Crystal  Symmetry  Method  Remark  Result
Rb₂CsIrO₆  Fm3̄m, #225  mBJ  -  median photon energy of the optical transitions 2.260 eV
TiZn2  P-3m1  GGA-PBEsol  -  c-axis resistivity–mean free path product 24.01 10⁻¹⁶ Ω m²
SrMgAsBr  P4/nmm  r²SCAN  -  electron effective mass 0.33 m_0
GaAl₂AsSb₂  P3m1, #156  GGA-PBEsol  -  wavenumber of the lowest-lying optical phonon at the Brillouin zone centre (negative if imaginary) 30.94 1/cm; mean κ_lat (T = 300 K) 16.28 W/(m K); lattice thermal conductivity perpendicular to the c axis at room temperature 18.99 W/(m K); lattice thermal conductivity (κ_xx + κ_yy + κ_zz)/3 at room temperature with one isotope per element 16.50 W/(m K)
Ca₄Mg₂BiAsSb₂  Pm, #6  GGA-PBEsol  without LO-TO splitting  highest phonon wavenumber at q = 0 (without LO–TO splitting) 293 1/cm
K₂HgCl₄  C2/m, #12  GGA-PBEsol  doubtful  directional harmonic mean hole mass ⟨1/m_h*⟩⁻¹ 1.480 m_0
LaScGa2  Cmmm  GGA-PBEsol  doubtful: it relaxed to a cell whose proportions differ from the given one's by over 8%  theoretical bandgap 0.00 eV
BaCuZnAl  R3m, #160  r²SCAN  -  resistivity–mean free path product in the basal plane 14.88 10⁻¹⁶ Ω m²; c-axis resistivity–mean free path product 21.84 10⁻¹⁶ Ω m²